First-principles data

Compound & Case & Functional & Remark & Result \\
\hline
reduced-density amorphous InGaZnO$_4$ (ρ = 4.75 g cm⁻³) & In atom (bonded to 5 O at 2.08 to 2.24 Å), defect-free, quenched sample 6 & DFT (r2SCAN) & such values missed their lab check, which had only other elements; a learned potential made the glass & indium-115 quadrupolar coupling C_Q 141 MHz; η (EFG) 0.55 \\
a-In–Ga–Zn–O with cation ratio In:Ga:Zn = 2:1:1 & In atom (bonded to 5 O; 3.25 Å from the defect) at interstitial H (charge +1; as a hydroxyl; nearest metals Zn at 2.3 Å, Ga at 2.4 Å, Zn at 2.9 Å, Zn at 3.0 Å and In at 3.0 Å) & LAK on r²SCAN geometries & such values missed their lab check, which had only other elements; a learned potential made the glass; the structure isn't a minimum in HSE06 & indium-115 quadrupolar coupling C_Q -364 MHz \\
a-In–Ga–Zn–O with cation ratio In:Ga:Zn = 5:1:3 & In atom (bonded to 5 O at 2.02 to 2.28 Å), defect-free, quenched sample 4 & DFT (r2SCAN) & such values missed their lab check, which had only other elements; a learned potential made the glass & indium-115 quadrupolar coupling C_Q -165 MHz; η (EFG) 0.82 \\
a-In–Ga–Zn–O with cation ratio In:Ga:Zn = 1:2:1 & In atom (bonded to 5 O at 2.08 to 2.27 Å), defect-free, quenched sample 3 & r²SCAN with semicore states & such values missed their lab check, which had only other elements; a learned potential made the glass; the sign means little, as η is near 1 & indium-115 quadrupolar coupling C_Q 118 MHz \\
amorphous In2O3 & In atom (bonded to 6 O; 2.66 Å from the defect) at interstitial H (charge -1; as a hydroxyl; nearest metals In at 2.6 Å, In at 2.7 Å, In at 2.7 Å, In at 2.8 Å and In at 2.9 Å) & LAK on r²SCAN geometries & such values missed their lab check, which had only other elements; a learned potential made the glass; it may ionize in a larger cell; metals trap two of the electrons, and in HSE06 such forms are almost never as stable as charge +1 & indium-115 quadrupolar coupling C_Q 219 MHz \\
a-In–Ga–Zn–O with cation ratio In:Ga:Zn = 2:2:1 & In atom (bonded to 5 O at 2.06 to 2.21 Å), defect-free, quenched sample 6 & DFT (r2SCAN) & such values missed their lab check, which had only other elements; a learned potential made the glass; the sign means little, as η is near 1 & indium-115 quadrupolar coupling C_Q -207 MHz; η (EFG) 0.96 \\
amorphous In-Ga oxide (In:Ga = 2:1) & In atom (neighbours O at 2.06, 2.07, 2.15, 2.21 and 2.38 Å; nearest metal In at 3.19 Å; 2.61 Å from the defect) at an O vacancy (charge +2; the missing O was bonded to 3 In and 1 Ga; nearest metals Ga at 2.1 Å, In at 2.2 Å, In at 2.6 Å, In at 2.6 Å and Ga at 3.3 Å) & HSE06 on r²SCAN geometries & such values missed their lab check, which had only other elements; a learned potential made the glass & indium-115 quadrupolar coupling C_Q 387 MHz; η (EFG) 0.30 \\
amorphous In-Ga-Zn oxide (In:Ga:Zn = 10:1:1) & In atom (bonded to 5 O; 2.26 Å from the defect) at an O vacancy (charge +2; the missing O was bonded to 3 In; nearest metals In at 1.7 Å, In at 2.3 Å, In at 2.4 Å, In at 3.1 Å and In at 3.3 Å) & HSE06 on r²SCAN geometries & such values missed their lab check, which had only other elements; a learned potential made the glass; includes a lasting rearrangement of the glass & indium-115 quadrupolar coupling C_Q 250 MHz \\
a-In–Ga–Zn–O with cation ratio In:Ga:Zn = 2:1:3 & In atom (bonded to 5 O at 2.08 to 2.37 Å), defect-free, quenched sample 2 & LAK on r²SCAN geometries & such values missed their lab check, which had only other elements; a learned potential made the glass & indium-115 quadrupolar coupling C_Q -251 MHz \\
a-In–Ga–Zn–O with cation ratio In:Ga:Zn = 4:1:1 & In atom (bonded to 5 O; to 6 O without the defect; 2.43 Å from the defect) at an O vacancy holding one H (charge +1; as H on metal; the missing O was bonded to 2 In and 2 Ga; nearest metals Ga at 1.8 Å, Ga at 2.0 Å, In at 2.3 Å, In at 2.4 Å and Ga at 3.4 Å) & DFT (r2SCAN) & such values missed their lab check, which had only other elements; a learned potential made the glass & indium-115 quadrupolar coupling C_Q 232 MHz; η (EFG) 0.86 \\
a-In–Ga–Zn–O with cation ratio In:Ga:Zn = 4:2:3 & In atom (neighbours O at 2.12, 2.13, 2.15 and 2.22 Å; H at 1.87 Å; nearest metal In at 3.10 Å; 1.87 Å from the defect) at an O vacancy holding one H (charge +1; as H on metal; the missing O was bonded to 2 In and 1 Zn; nearest metals In at 2.0 Å, Zn at 2.1 Å, In at 2.1 Å, Ga at 3.5 Å and In at 3.5 Å) & HSE06 on r²SCAN geometries & such values missed their lab check, which had only other elements; a learned potential made the glass & indium-115 quadrupolar coupling C_Q 165 MHz; η (EFG) 0.66 \\